Simulation summary

Q: What does r2SCAN+U give for triclinic Ni5(PO4)4 [P-1, No. 2]?
A: The bulk modulus is 80 GPa.

Task: estimate the r2SCAN+rVV10 result for hexagonal LiBrO4·3H2O [P6_3mc, No. 186].
Answer: bulk modulus 27 GPa